| compound | case | functional | remark | result |
|---|---|---|---|---|
| CH3C(O)NCH* on Ir(111) | - | rev-vdW-DF2 | - | net Bader charge of the adsorbate -0.48 e; work function change upon adsorption at one adsorbate per 1.03 nm² -1.28 eV; largest harmonic frequency of the adsorbed species 3068 1/cm |
| 3-hexyne adsorbed on Ru(0001), with a full layer of H in fcc hollows | not dissociated, surface concentration 0.99E14 cm-2 | r2SCAN+rVV10 | at best metastable, as a reacted form is lower in r2SCAN+rVV10; a bond of the surface opens | net Bader charge of the adsorbate -0.20 e; adsorption-induced work function change -0.92 eV |
| atomic Cl adsorbed on α-cristobalite SiO2(101) with 4.9 NH2 per nm² | adsorbate density 0.61 nm^-2 | r2SCAN+rVV10 | the surface is metastable, as it has a lower form | net Bader charge of the adsorbate -0.39 e; vacuum level shift ΔE_vac due to adsorption 0.52 eV; adsorbate spin magnetic moment from Hirshfeld partitioning (absolute value) 0.57 Bohr magnetons |
| benzotriazole adsorbed on bare TiN(100) | coverage 0.86 per nm², intact | r2SCAN+rVV10 | the program warned about an electronic state | net Bader charge of the adsorbate -0.49 e; adsorption-induced work function change -0.28 eV |
| SiBr2Cl adsorbed on Si-terminated hexagonal MoSi2(10-11) | - | rev-vdW-DF2 | the surface itself rearranges | net Bader charge of the adsorbate -0.42 e; work function change upon adsorption at one adsorbate per 1.07 nm² -0.19 eV; largest harmonic frequency of the adsorbed species 506 1/cm |
| B2H6 adsorbed on Si0.5Ge0.5(100)-(2×1), with one Cl on each dimer atom | coverage 0.82 per nm², intact | r2SCAN+rVV10 | one random arrangement of the alloy | net Bader charge of the adsorbate -0.01 e; vacuum level shift ΔE_vac due to adsorption 0.01 eV |
| SF4 on the hydroxylated (-111) facet of monoclinic-phase ZrO2 bearing 4.5 bridging OH nm⁻² | not dissociated, surface concentration 0.75E14 cm-2 | r2SCAN+rVV10 | at best metastable, as a reacted form is lower in r2SCAN+rVV10 | net Bader charge of the adsorbate -0.09 e; vacuum level shift ΔE_vac due to adsorption 0.00 eV |
| GeH4 adsorbed on fluorinated α-Al2O3(0001), with 15.3 bridging F per nm² | coverage 0.73 per nm², intact | r2SCAN+rVV10 | - | net Bader charge of the adsorbate 0.02 e; vacuum level shift ΔE_vac due to adsorption 0.01 eV |
| COH* on Mo(111) | - | rev-vdW-DF2 | - | net Bader charge of the adsorbate -1.03 e; work function change upon adsorption at one adsorbate per 1.2 nm² 0.01 eV; largest harmonic frequency of the adsorbed species 3309 1/cm |
| TaNCl3* on the N-terminated ε-TaN(10-11) surface | - | rev-vdW-DF2 | - | net Bader charge of the adsorbate -1.00 e; work function change upon adsorption at one adsorbate per 1.12 nm² 0.55 eV; largest harmonic frequency of the adsorbed species 828 1/cm |
| CH2C(O)CHO adsorbed on Cu(111) | - | rev-vdW-DF2 | - | net Bader charge of the adsorbate -0.66 e; work function change upon adsorption at one adsorbate per 0.9 nm² -1.00 eV; largest harmonic frequency of the adsorbed species 3166 1/cm |
| CH3CH2CH adsorbed at the Al-terminated γ-TiAl(110) surface | - | rev-vdW-DF2 | - | net Bader charge of the adsorbate -1.46 e; work function change upon adsorption at one adsorbate per 1.37 nm² -0.32 eV; largest harmonic frequency of the adsorbed species 3005 1/cm |
| CCHC* on Ni(111) | - | rev-vdW-DF2 | - | net Bader charge of the adsorbate -0.81 e; work function change upon adsorption at one adsorbate per 0.85 nm² -0.27 eV; largest harmonic frequency of the adsorbed species 3032 1/cm |
| Ni(Me-amd) adsorbed on Al/Ni-terminated NiAl(110) precovered with 4.3 CN per nm² | 0.94 nm² cell, Me-amd: N,N'-dimethylacetamidinate | rev-vdW-DF2 | the surface itself rearranges; the search may have missed a lower arrangement of the layer | net Bader charge of the adsorbate -0.67 e; work function change upon adsorption, ΔΦ -0.74 eV; largest harmonic frequency of the adsorbed species 3070 1/cm |
| CCHCHCHCH ring adsorbed on Hf/N-terminated HfN(100) | - | rev-vdW-DF2 | the program warned about an electronic state | net Bader charge of the adsorbate -1.19 e; work function change upon adsorption at one adsorbate per 1.03 nm² 0.58 eV; largest harmonic frequency of the adsorbed species 3093 1/cm |
| amorphous HfO2 bearing 6.7 OH per nm², with adsorbed SO2 | not dissociated, surface concentration 0.84E14 cm-2 | r2SCAN+rVV10 | distant slab atoms move, so it may depend on the cell's size; one small patch, and a learned potential made the glass | net Bader charge of the adsorbate -0.20 e; vacuum level shift ΔE_vac due to adsorption 0.85 eV |